crystal	case	method	remark	result
amorphous In-Ga oxide (In:Ga = 1:2)	O atom (bonded to 1 In and 2 Ga; 3.48 Å from the defect) at an O vacancy (charge +2; the missing O was bonded to 2 In and 1 Ga; nearest metals In at 1.6 Å, Ga at 2.6 Å, In at 2.6 Å, Ga at 3.1 Å and Ga at 3.6 Å)	LAK on r²SCAN geometries	such values missed their lab check; a learned potential made the glass; includes a lasting rearrangement of the glass	C_Q(¹⁷O) 4.92 MHz
a-Ga-Zn-O (cation ratio Ga:Zn = 1:1)	O atom (bonded to 1 Ga and 2 Zn; to 2 Ga and 1 Zn without the defect; 3.76 Å from the defect) at interstitial H (charge -1; as a hydroxyl; nearest metals Ga at 2.4 Å, Ga at 2.6 Å, Zn at 2.7 Å, Ga at 2.8 Å and Ga at 2.8 Å)	DFT (r2SCAN)	not checked against measurements; a learned potential made the glass; metals trap two of the electrons; without the cell's charged background, about 0.2 eV higher per unit of positive charge; with the core hole its sign may differ	initial-state ΔBE(O 1s) vs. the O mean in the defect-free film -0.73 eV; change in the atom's initial-state O 1s binding energy on introducing the defect -0.79 eV
iPrOH adsorbed on bare GaN(10-10)	adsorbed as the whole molecule, 1.01 per square nanometre	r²SCAN+rVV10	at best metastable, as a reacted form is lower in r2SCAN+rVV10	E_def,surf 0.26 eV; energy cost of distorting the adsorbate from its free geometry to its adsorbed geometry 0.29 eV; interaction term of the adsorption energy, with adsorbate and surface in their deformed geometries -2.37 eV; Ec^nl contribution to E_ads -0.32 eV
cleavage of Si₃H₈* into SiH₃SiHSiH₃* + H* on a tetragonal MoSi₂(112) slab terminated by Si and pre-covered by 4.0 N(CH₃)₂ per nm²	1.24 nm² of surface per periodic cell	harmonic transition-state theory on optB88-vdW//rev-vdW-DF2	the same calculation in rev-vdW-DF2 missed its lab check on clean surfaces' barriers	log10(kf/s⁻¹) at 200 °C -1.2; log10(kf/s⁻¹) at 300 °C 1.0; log10(kf/s⁻¹) at 400 °C 2.5; log10 of the reverse reaction rate per site in s⁻¹ at unit coverages and 300 °C 2.6; log₁₀ of the reaction probability per gas-surface collision at 300 °C, without blocking by the layer -10.8